cubic ZnSc3O(100) surface (No. 221)
functional: r2SCAN meta-GGA
remark: on the Sc2O side of (100), next to Sc
Ea(H2* dissociation, r2SCAN): 0.25 eV
r2SCAN final-state (FS) energy of H2 split into neighbouring adsorbates: -1.81 eV
H2 dissociation TS energy (r2SCAN): -0.14 eV